Simulation summary

According to r2SCAN+rVV10//rev-vdW-DF2, Al–ligand bond scission on Al-terminated Al₃Ta(110) (Al(CH₃CH(CH₂)CH₃)(CH₃O)* → Al(CH₃O)* + CH₃CH(CH₂)CH₃*) (remark: the same calculation in rev-vdW-DF2 missed its lab check; no saddle, and the path may rise further) has an E_max(proposed path) − E(adsorbed reactant) of 1.18 eV.
According to optB88-vdW//rev-vdW-DF2, C atom detachment from a C6* chain to give CCCCC* + C* on Rh(111) (chain-C6: a chain of bare carbon atoms) (remark: not checked against measurements) has a reaction energy at infinite separation of the adsorbed species of -0.08 eV.